DFT results

When the vacancy-B pair (VGa–BGa) in zinc-blende GaAs (charge -2, spin 1/2, about Cs symmetry, nucleus: As with 3 Ga at 2.42 to 2.45 Å, 3.78 Å from the atom with the most spin, mean of 2 alike) is calculated with DD-PBE0 on HSE06 geometries, the C<sub>Q</sub>(⁷⁵As) is -45.1 MHz and the integrated spin magnetization in the atom's Voronoi volume is 0.045 electrons.